DFT results

[r2SCAN+rVV10//rev-vdW-DF2] dissociation of adsorbed C2H2 into 2 adsorbed CH on Ir(111) at a Si precoverage of 16.5 nm⁻², surface cell area 1.03 nm² (remark: the same calculation in rev-vdW-DF2 missed its lab check on clean surfaces' barriers; the layer has a lower arrangement that the search missed; the surface itself rearranges; the layer is metastable; the clean surface's value is doubtful): change in transition-state energy from the clean surface, with both energies relative to the gas = 0.96 eV
[rev-vdW-DF2//r2SCAN+rVV10] Mo (110), bare, reaction [C6H5N]H* + GaMe3 → [C6H5N]GaMe2* + CH4 (GaMe3 = trimethylgallium) at a full inhibitor layer of aniline (bound by aniline → C6H6N* + ½ H2; 2.6 per nm²), 1.54 nm² supercell (remark: not checked against measurements): transition-state energy relative to the separated reactants = 0.94 eV, activation barrier from the adsorbed state = 1.54 eV, ΔEr for forming the adsorbed products from the non-interacting reactants = -0.71 eV, energy of the separated products relative to the separated reactants = -0.56 eV